First-principles data

1. the gas-phase dissociative ionization e⁻ + AlHEt → AlH⁺ + C2H5 + 2 e⁻: B2GP-PLYP-D3(BJ)//ωB97X-D3(BJ) (remark: not checked against measurements) thermochemical threshold energy at 0 K 9.82 eV
2. electron-induced dipolar dissociation of gaseous MoF<sub>2</sub> into F⁻ and MoF⁺: ωB97M-V//ωB97X-D3(BJ) (remark: not checked against measurements) thermochemical threshold energy at 0 K 9.79 eV
3. the gas-phase ion-pair formation e⁻ + RuH2(CO)4 → RuH2(CO)3⁻ + CO⁺ + e⁻: B2GP-PLYP-D3(BJ)//ωB97X-D3(BJ) (remark: not checked against measurements) thermochemical threshold energy at 0 K 13.93 eV
4. gas-phase dissociative electron attachment e⁻ + HNEtMe → CH2NHMe⁻ + CH3, parent molecule: ethylmethylamine: r2SCAN-D4//ωB97X-D3(BJ) (remark: not checked against measurements) thermochemical threshold energy at 0 K 3.73 eV
5. gas-phase ion-pair formation e⁻ + C2H3F → CH2=CF⁺ + H⁻ + e⁻, parent molecule: fluoroethylene: PBE0-D3(BJ)//ωB97X-D3(BJ) (remark: not checked against measurements) thermochemical threshold energy at 0 K 12.86 eV
6. gas-phase dissociative electron attachment e⁻ + WO2Et2 → W(O)Et2 + O⁻: B2GP-PLYP-D3(BJ)//ωB97X-D3(BJ) (remark: not checked against measurements; a ground state's spin is unsure) thermochemical threshold energy at 0 K 6.45 eV
7. gas-phase dissociative ionization e⁻ + BH2(SMe) → BH(SMe)⁺ + H + 2 e⁻: CCSD(T)//ωB97X-D3(BJ) (remark: not checked against measurements) thermochemical threshold energy at 0 K 11.53 eV
8. electron-induced dipolar dissociation of gaseous GeClI<sub>2</sub> into I⁻ and GeClI⁺: PBE0-D3(BJ)//ωB97X-D3(BJ) (remark: not checked against measurements) thermochemical threshold energy at 0 K 7.47 eV
9. gas-phase DI channel e⁻ + MoOBr<sub>3</sub> → 2e⁻ + MoOBr<sub>2</sub>⁺ + Br: PBE0-D3(BJ)//ωB97X-D3(BJ) (remark: not checked against measurements) thermochemical threshold energy at 0 K 11.74 eV
10. gas-phase dissociative electron attachment e⁻ + ZnEtI → ZnI⁻ + C2H5: CCSD(T)//ωB97X-D3(BJ) (remark: not checked against measurements) thermochemical threshold energy at 0 K 0.63 eV
11. gas-phase dissociative electron attachment e⁻ + TaCl4(OPh) → TaCl4⁻ + OPh: ωB97M-V//ωB97X-D3(BJ) (remark: not checked against measurements; a ground state's spin is unsure) thermochemical threshold energy at 0 K 1.24 eV
12. gas-phase dissociative ionization e⁻ + ZnMeEt → ZnMe⁺ + C2H5 + 2 e⁻: ωB97M-V//ωB97X-D3(BJ) (remark: not checked against measurements) thermochemical threshold energy at 0 K 10.14 eV
13. gas-phase dissociative ionization e⁻ + FeCp(SiH3)(CO) → FeCp(SiH3)⁺ (rearranged) + CO + 2 e⁻: r2SCAN-D4//ωB97X-D3(BJ) (remark: not checked against measurements) thermochemical threshold energy at 0 K 8.90 eV
14. formation of the GeCl(NH<sub>2</sub>)⁺/NH<sub>2</sub>⁻ ion pair in electron collisions with free GeCl(NH<sub>2</sub>)<sub>2</sub> molecules: B2GP-PLYP-D3(BJ)//ωB97X-D3(BJ) (remark: not checked against measurements) thermochemical threshold energy at 0 K 10.25 eV
15. gas-phase dissociative electron attachment e⁻ + SiMe2(OSiMe3)2 → (CH3)3SiOSi(CH3)2OSi(CH2)(CH3)2⁻ + H, parent molecule: octamethyltrisiloxane: PBE0-D3(BJ)//ωB97X-D3(BJ) (remark: not checked against measurements) thermochemical threshold energy at 0 K 2.93 eV
16. gas-phase dissociative ionization e⁻ + Pt(PMe3) → Pt⁺ + PMe3 + 2 e⁻: ωB97M-V//ωB97X-D3(BJ) (remark: not checked against measurements; unsure, as CCSD(T) disagrees; includes a large, rough spin-orbit shift) thermochemical threshold energy at 0 K 11.54 eV
17. the gas-phase dissociative ionization e⁻ + Pt(CO) → Pt⁺ + CO + 2 e⁻: PBE0-D3(BJ)//ωB97X-D3(BJ) (remark: not checked against measurements; includes a large, rough spin-orbit shift) thermochemical threshold energy at 0 K 11.95 eV
18. the gas-phase ion-pair formation e⁻ + TaCl3(OMe) → TaCl2(OMe)⁺ + Cl⁻ + e⁻: PBE0-D3(BJ)//ωB97X-D3(BJ) (remark: not checked against measurements) thermochemical threshold energy at 0 K 7.64 eV
19. the gas-phase dissociative electron attachment e⁻ + ZnMe(iBu) → Zn(iBu)⁻ + CH3: r2SCAN-D4//ωB97X-D3(BJ) (remark: not checked against measurements) thermochemical threshold energy at 0 K 2.19 eV
20. gas-phase dissociative electron attachment e⁻ + Hf(NMe2)3(OEt) → Hf(NMe2)2(OEt)⁻ + NMe2: ωB97M-V//ωB97X-D3(BJ) (remark: not checked against measurements) thermochemical threshold energy at 0 K 3.90 eV
21. gas-phase dissociative electron attachment e⁻ + TiCp2Me2 → TiCpMe2⁻ + Cp: ωB97M-V//ωB97X-D3(BJ) (remark: not checked against measurements) thermochemical threshold energy at 0 K 2.43 eV
22. the gas-phase dissociative electron attachment e⁻ + Ir(OMe) → Ir⁻ + OCH3: ωB97M-V//ωB97X-D3(BJ) (remark: not checked against measurements) thermochemical threshold energy at 0 K 1.39 eV
23. the gas-phase dissociative ionization e⁻ + Ti(SiH3)4 → Ti(SiH3)3⁺ (rearranged) + SiH3 + 2 e⁻: ωB97M-V//ωB97X-D3(BJ) (remark: not checked against measurements; unsure, as CCSD(T) disagrees) thermochemical threshold energy at 0 K 7.10 eV
24. polar dissociation of an isolated CH<sub>3</sub>CHF molecule by electron impact to isomerized CH<sub>3</sub>CH⁺ and F⁻, parent molecule: 1-fluoroethyl radical: B2GP-PLYP-D3(BJ)//ωB97X-D3(BJ) (remark: not checked against measurements) thermochemical threshold energy at 0 K 9.07 eV